Zr$_{2}$Ti$_{2}$CrN$_{5}$ (R3m), neutral antisite zirconium on the chromium sublattice (ZrCr), supercell of 40 atoms
functional: GGA-PBEsol
density of states within about 0.4 eV of the Fermi level: 0.366 states/eV per atom
spin polarisation near the Fermi level: -3.05 %
largest spin moment on one atom: 1.850 μB

Ta$_{5}$Ga$_{2}$C$_{3}$ (R$\bar{3}$m)
functional: GGA-PBEsol
elastic constant C33: 358.8 GPa
elastic constant C44: 166.3 GPa
Poisson's ratio (Hill average): 0.242

delafossite copper gallium oxide, palladium incorporated on the copper sublattice (PdCu), dopant: Pd, 7.69%
functional: PBEsol+DMFT
largest lasting moment of a d shell in the paramagnet: 0.475 μB
largest instantaneous moment of a d shell: 0.831 μB

RhPd, (0001) film, t$_{film}$ ≈ 9 Å, surface ∥ parent {0001}_hex, Ni replacing the outermost Pd
functional: r²SCAN
remark: doubtful
work function: 4.52 eV

Zr2Sn3S5Se5 (P3m1), I substituting for Se (site 5 of 5), 1 in 15
functional: DD-RSH-CAM
remark: doubtful: the moment doesn't fit the electron count, so bands are partly filled on this k-mesh
theoretical widest gap near the Fermi level: 1.012 eV
theoretical gap between filled and empty levels: 0.000 eV
net spin moment of the cell: 0.500 μB
largest spin moment on one atom: 0.105 μB

ordered LiAl$_{0.5}$Ga$_{0.5}$Se$_{2}$ (P$\bar{4}$2m)
functional: HSE12
remark: doubtful: it includes the strain energy of another functional's geometry
energy of mixing from LiGaSe2 and LiAlSe2 in the P-4m2 structure: 0.169 meV/atom

VCr$_{4}$Al (P4/mmm)
functional: SevenNet-l3i5 (machine-learned potential)
formation energy: -0.07 eV per atom

Ir$_{12}$Co$_{2}$Ni (I4/m)
functional: PET-OMat-S (machine-learned potential)
elastic Debye temperature: 411.8 K